Compound; Space group; Functional; Result
ZnGaSn; F-43m, no. 216; r2SCAN meta-GGA; "Sn 5s orbital occupancy per atom 1.6; tin 5s band centre (filled states only, Fermi level at zero) -7.16 eV; Sn 5p orbital occupancy per atom 2.8; tin 5p band centre (filled states only, Fermi level at zero) -3.42 eV"
Sr3Ir2In3; C2/m, no. 12; r2SCAN meta-GGA; "Ir 5d orbital occupancy per atom 8.2; iridium 5d band centre (filled states only, Fermi level at zero) -2.50 eV; In 5s orbital occupancy per atom 1.5; indium 5s band centre (filled states only, Fermi level at zero) -5.31 eV; In 5p orbital occupancy per atom 2.5; indium 5p band centre (filled states only, Fermi level at zero) -1.79 eV"